Calculated properties

[GGA-PBE] WC-type TaC: lowest Γ-point phonon frequency excluding acoustic modes (imaginary reported as negative) = 489.1 cm-1
[GGA-PBEsol] Sn₂SeO₃ (space group R-3m): lowest Γ-point phonon frequency excluding acoustic modes (imaginary reported as negative) = 65.61 cm-1